{"compound": "ordered Hf₀.₅Ti₀.₅N", "space_group": "P4/mmm", "system": "1 + 1 superlattice", "method": "revPBE", "density of states within about 0.4 eV of the Fermi energy [states/eV per atom]": 0.407}
{"compound": "Ti₃HfCN₃", "space_group": "P4mm", "method": "SevenNet-0 (machine-learned potential)", "shear modulus (VRH average) [GPa]": 142.0, "VRH-averaged elastic modulus E [GPa]": 364.7, "elastic stiffness coefficient c11 [GPa]": 484.1, "elastic stiffness coefficient c12 [GPa]": 269.8, "elastic stiffness coefficient c13 [GPa]": 124.8, "elastic stiffness coefficient c33 [GPa]": 529.2}
{"compound": "rock-salt RbF", "space_group": "Fm-3m", "system": "at 2 GPa", "method": "rSCAN", "calculated Eg (direct) [eV]": 6.760, "expt.": "RbF (Fm-3m) at ambient pressure: band gap = 10.4 eV"}
{"compound": "D022 TiAl₃", "space_group": "I4/mmm", "method": "r2SCAN", "cell volume per atom [Å3/atom]": 16}